We ran r²SCAN on Si<sub>3</sub>Ge:Mg (P-4m2, [Mg] = 7.5×10²⁰ cm⁻³, 6.25% of Ge sites) (ordered alloy phase, neutral dopant superlattice, r2SCAN cell parameters of the undoped host, -42m symmetry at the dopant) (remark: not checked against measurements) and found that its mean nearest-neighbor distance of Mg is 2.548 Å, its displacement of Mg from the lattice site is 0.00 Å and its mean nearest-neighbor distance of the replaced atom in the undoped host is 2.396 Å.